Calculated properties

AlOsTa₂ in Fm3̄m, no. 225 by r²SCAN -> density 14.93 g/cm³, energy above competing phases 396 meV/atom, cohesive energy 6.97 eV/atom, states at Fermi level 1.00 per eV per atom
FeLi₃O₄ in Cmmm, no. 65 by r²SCAN+U -> density 3.61 g/cm³, states at Fermi level 0.142 per eV per atom
SnRhCsO₄ in Pmmn, no. 59 by r²SCAN+rVV10 -> density 5.94 g/cm³, cohesive energy 4.68 eV/atom
bismuth-V, nonmagnetic calculation by r²SCAN -> density 11.17 g/cm³, cohesive energy 2.05 eV/atom, states at Fermi level 0.632 per eV per atom; vs experiment: Bi (R-3m): cohesive energy 207.1 kJ/mol (enthalpy of atomization at 298 K); Bi (native bismuth, R-3m): density 9.8 g/cm³